Calculated properties

crystal; symmetry; method; result
LuLi3Br6; #5; r2SCAN+rVV10; electron effective mass 1.20 m0
YCe5N6; #12; DFT (r2SCAN); magnetic moment per atom 0.3 μ_B/atom
In3Ba2Ge; #25; DFT (r2SCAN); "volume-specific absorption cross-section σ_abs/V of a small sphere in H₂O (400–700 nm) 14 μm²/μm³; volume-specific absorption cross-section σ_abs/V of a small sphere in H₂O (700–1350 nm) 5.4 μm²/μm³"
Ni5CaAs3; #63; DFT (r2SCAN); "reflectivity at 450 nm 43 %; reflectivity at 550 nm 53 %; reflectivity at 633 nm 58 %; reflectivity at 650 nm 57 %"
C8H14N4O; #2; r2SCAN+rVV10; "mean Bader charge on carbon atoms 0.42 e; mean Bader charge on hydrogen atoms 0.10 e; mean Bader charge on oxygen atoms -1.26 e; mean Bader charge on nitrogen atoms -0.88 e"
AlGa2InO6; #15; DFT (r2SCAN); "modulus of rigidity 79.0 GPa; Young's modulus E 207 GPa; Poisson's ratio (μ) 0.31; ρ 5.69 g cm⁻³; K 179 GPa; universal anisotropy index A^U 0.71"
SnEuSbO6; #149; DFT (r2SCAN); "E_above_hull 28 meV per atom; cohesive energy of the solid 4.93 eV per atom; ρ 6.66 g cm⁻³; formation energy with SOC -2.148 eV per atom"
Sr3Sb2O; Cmcm; r2SCAN+rVV10; "volume-specific absorption cross-section σ_abs/V of a small sphere in H₂O (400–700 nm) 22 μm²/μm³; volume-specific absorption cross-section σ_abs/V of a small sphere in H₂O (700–1350 nm) 13 μm²/μm³"